[r2SCAN] Ti2TaAl (P4/mmm): compression modulus = 132 GPa
[PET-OMat-S (machine-learned potential)] Cd2Pb3O8 (C2/m): compression modulus = 86 GPa
[EAM (force field)] NiCu5Pd3 (Imm2): compression modulus = 133 GPa
[MACE-MPA-0 (machine-learned potential)] MoNi3Co2 (P-6m2): compression modulus = 217 GPa
[SevenNet-0+D3(BJ) (machine-learned potential)] Rb2LaYO4 (P2/m): compression modulus = 76 GPa
[MACE-MPA-0 (machine-learned potential)] WPd4Ag (Pmmm): compression modulus = 163 GPa
[PBEsol] Cs2TlBr3 (Immm): compression modulus = 15 GPa
[MACE-MPA-0 (machine-learned potential)] TiTaCr (Imma): compression modulus = 167 GPa
[PBEsol] MgMoO4 (I4_1/a): compression modulus = 104 GPa
[r2SCAN] NbAuIn (P6_3/mmc): compression modulus = 151 GPa
[PET-OMat-S (machine-learned potential)] TaPd5Si (P4/mmm): compression modulus = 177 GPa
[r2SCAN] Li2Ti3VO8 (P4_332) (remark: not the ground state): compression modulus = 132 GPa
[MACE-MPA-0 (machine-learned potential)] Fe2CoPd (P-6m2): compression modulus = 154 GPa
[MACE-MPA-0 (machine-learned potential)] CrRu3 (Pm-3m), on the lattice of CrCo3: compression modulus = 792 GPa
[PBEsol] Cs2LiBiCl6 (Fm-3m): compression modulus = 23 GPa
[SevenNet-0 (machine-learned potential)] CoPt4Ni3 (I4/mmm): compression modulus = 238 GPa